DFT results

We ran PBEsol+DMFT on Ti7Te (space group Fm-3m, No. 225) (cell parameters taken from Zr7Te) and found that its largest lasting moment of a d shell in the paramagnet is 0.660 μB, its largest instantaneous moment of a d shell is 1.795 μB and its mass enhancement of the quasiparticles is 1.440.